We ran r²SCAN on a neutral Mg vacancy (V<sub>Mg</sub>) in Mg<sub>8</sub>Rh<sub>4</sub>BeB<sub>23</sub> (Pm) (magnesium chemical potential at its upper limit) and found that its formation energy is 2.4 eV.

We ran HSE on Li<sub>2</sub>Mo<sub>3</sub>Te<sub>4</sub> (P-1) and found that its calculated band gap is 1.3 eV.

We ran r²SCAN on CaEu<sub>4</sub>C<sub>3</sub>P<sub>2</sub> (Pnma) and found that its total magnetic moment per atom is 2.8 μB/atom.

When Lu5Pd4Pt5ZnSn4 (I-4) is calculated with r²SCAN, the volumetric mass density is 12.96 g cm⁻³, the decomposition energy (negative if stable) is 44 meV per atom, the crystal binding energy relative to isolated atoms is 5.20 eV per atom and the N(E<sub>F</sub>) is 0.42 per eV per atom.